At the DFT-PBEsol level, In2PSb (P3m1) (biaxially strained by -0.5% in the (11-20) plane) shows a mean atomic volume of 30 Å³ per atom.
At the GFN1-xTB (tight binding) level, CSi5N8 (I-4) shows an orientationally averaged effective hole mass (harmonic average) of 2.343 m_0.
According to r²SCAN+D3(BJ), K2SrH2Br2 (P4/mmm) (keeping the K2CaH2Br2 lattice) has an effective mass of electrons of 0.73 m_0.
According to DFT-r2SCAN, a sheet of MoReSe4 (+2.25% uniaxial strain along a shortest lattice vector) has a vacuum work function of 4.4 eV.
At the DFT-PBE level, TaVCSi (R3m) (15 GPa) shows a mean atomic volume of 12 Å³ per atom.
According to RPBE, BaSrTi2O6 (P4/mmm) (remark: doubtful) has an orientationally averaged effective hole mass (harmonic average) of 1.188 m_0.
At the rev-vdW-DF2 level, MnCl2 (R-3m) (keeping the NiCl2 lattice) shows a net magnetization of 1.7 μ_B/atom.
According to DFT (LDA), NbMoS4 (P-6m2) (1.5 GPa) has an electronic density of states near the Fermi level (within about 0.2 eV) of 0.433 states/eV per atom.